First-principles data

formula & space group & case & measured & theory & remark & result \\
\hline
cubic MgO$_2$ & - & Sc$_\text{Mg}$ defect, 1 in 16 & - & DFT (PBEsol) & - & net spin magnetisation per cell 1 Bohr magnetons; highest spin magnetic moment among all atomic sites 0.119 Bohr magnetons \\
Y3Co7Si2 & C2/m & - & - & DFT (r2SCAN) & - & length of lattice vector a 8.864 Å; cell parameter along the b axis 5.118 Å; cell parameter along the c axis 8.235 Å \\
Cd5S3Te2 & Cm & As substituting for S (site 2 of 3), 1 in 9 & - & WC & doubtful & net spin magnetisation per cell 0.232 Bohr magnetons; highest spin magnetic moment among all atomic sites 0.034 Bohr magnetons \\
tetragonal Nb$_2$Pd & P4/nmm, No. 129 & - & - & mBEEF & - & electronic density of states near the Fermi level (within about 0.4 eV) 0.803 states/eV per atom \\
monoclinic Cs$_2$Tl$_3$Cl$_5$ & C2/m, No. 12 & - & - & MACE-MPA-0 (machine-learned potential) & without LO-TO splitting & highest-frequency Γ mode without LO–TO splitting 165 cm^-1 \\
rhombohedral Li$_2$BaCd$_2$Ge$_2$ & R$\bar{3}$m, No. 166 & - & - & PET-MAD-S 1.6 (machine-learned potential) & - & volume per atom 23.1 Å³ per atom \\
BaUO4 & Pbcm & neutral F interstitial, 24-atom cell & - & PBEsol+U & - & net spin magnetisation per cell 1 Bohr magnetons; highest spin magnetic moment among all atomic sites 0.590 Bohr magnetons \\
tetragonal Hf$_2$Ge & I4/mcm, No. 140 & - & - & rev-vdW-DF2 & - & electronic density of states near the Fermi level (within about 0.4 eV) 0.445 states/eV per atom \\
orthorhombic BaTa$_6$O$_{16}$ & Amm2, No. 38 & - & - & SOGGA11-X & - & calculated largest energy gap near the Fermi level 5.869 eV; calculated E$_{gap}$ (HOMO-LUMO) 5.869 eV \\
tetragonal PtAu & P4/nmm, No. 129 & N$_\text{i}^{0}$ defect, 36-atom cell & - & DFT (r2SCAN) & - & electronic density of states near the Fermi level (within about 0.4 eV) 0.674 states/eV per atom \\
Ca10InHg5 & Cmme & far pair & - & PET-OMat-S (machine-learned potential) & - & pair association energy (negative favors association) 0.012 eV \\
hexagonal MgLaAg$_2$ & P6$_3$/mmc, No. 194 & (10$\bar{1}$0)-oriented surface, 8.3 Å film & - & DFT (r2SCAN) & - & surface formation energy 1.09 J/m^2 \\
tetragonal LiAgCl$_2$ & I$\bar{4}$2d, No. 122 & S$_\text{Cl}$ defect, 1 in 16 & - & DFT (r2SCAN) & - & calculated largest energy gap near the Fermi level 2.223 eV; calculated E$_{gap}$ (HOMO-LUMO) 0.612 eV \\
Rb2OsF2Cl4 & C2/m & neutral Rb interstitial, 36-atom cell, from the pure elements & - & r²SCAN+D3(BJ)-ATM & doubtful: it includes the strain energy of another functional's geometry & formation energy E$_f$ -1.02 eV \\
ScIn3GaN5 & Imm2 & (100) surface, 3.4 Å film & - & HISS & doubtful: the cells may differ in a second way, such as a distortion that only some of them made, so their differences needn't come from the stated change & E$_{vac}$ − E$_{CBM}$ 3.25 eV \\
Pt2NiCu5 & R3m & - & - & EAM (force field) & - & bulk elastic modulus 148 GPa \\
FeNi4Al & C2/m & (100) surface, 15.2 Å film & - & MACE-MPA-0 (machine-learned potential) & - & surface formation energy 2.55 J/m^2 \\
hexagonal Mn$_5$Si$_3$ & P6$_3$/mcm, No. 193 & - & - & DFT (LDA) & - & electronic density of states near the Fermi level (within about 0.4 eV) 1.179 states/eV per atom \\
trigonal CdGeTeO$_6$ & P312, No. 149 & Te$_\text{i}^{0}$ defect, 27-atom cell, from the pure elements & - & MACE-MPA-0 (machine-learned potential) & - & formation energy E$_f$ 4.65 eV \\
tetragonal LaAuN & P4/nmm, No. 129 & (100)-oriented surface, 5.5 Å film & - & DFT (r2SCAN) & - & electronic density of states near the Fermi level (within about 0.2 eV) 0.256 states/eV per atom \\
orthorhombic Ni$_2$Si & Pmmn, No. 59 & (010)-oriented surface, 7.5 Å film & Ni2Si (Pnma): work function 4.79 eV (polycrystal) & HSEsol & - & WF 5.06 eV \\
Y3Pd12Bi & P4/mmm & - & - & HISS & - & electronic density of states near the Fermi level (within about 0.4 eV) 0.213 states/eV per atom \\
SbSeCl & P21/m & - & - & rVV10 & - & length of lattice vector a 6.046 Å; cell parameter along the b axis 4.073 Å; cell parameter along the c axis 7.049 Å; density 4.519 g/cm3; average nearest-neighbor distance ⟨d$_{NN}$⟩ 2.815 Å; β (conventional cell) 90.27 deg \\
rhombohedral MgHg$_4$Te$_5$ & R3m, No. 160 & - & - & DFT (PBEsol) & - & formation energy per atom -0.28 eV atom⁻¹ \\